Simulation summary

## sodium bismuth sulfide (NaBiS2) [R-3m], +3% [11-20] uniaxial strain, lateral dimensions fixed
PBE results
strain energy: 5.577 meV per atom
σ_uniaxial (tensile > 0): 2.369 GPa

## potassium tungstate (K2WO4) [C2/m], under 6 GPa
PBEsol results
maximum distance from O to its first-shell neighbors: 1.801 Å
(V − V_0)/V_0: -14.34 %